Computed values

| Formula | Symmetry | Functional | Remark | E_form [eV/atom] |
|---|---|---|---|---|
| Al9PdAg5 | No. 146 | DFT (PBEsol) | - | -0.14 |
| AuRb4Br2Cl | No. 10 | r2SCAN meta-GGA | - | -1.65 |
| HfZr3S8 | R-3m | vdW-DF3-opt1 | doubtful: it includes the strain energy of another functional's geometry | -1.73 |
| BaRh2Ge2 | I4/mmm | HSE06 hybrid DFT | doubtful: it includes the strain energy of another functional's geometry | -0.90 |
| Cu9Ag | No. 83 | DFT (PBEsol) | - | 0.04 |
| Hf3WSc2YN8 | No. 12 | r2SCAN meta-GGA | - | -1.78 |
| CoNiAuAgSn4 | Cm | MACE-MPA-0 (machine-learned potential) | - | -0.12 |
| Si3GeC6 | Cm | r2SCAN meta-GGA | - | 0.27 |